{"compound": "Sn3PbSi4C5Ge3", "space_group": "Pm", "method": "r2SCAN meta-GGA", "average nearest-neighbor distance around Sn (CN = 2) [angstrom]": 2.192, "average nearest-neighbor distance around Pb (CN = 2) [angstrom]": 2.371}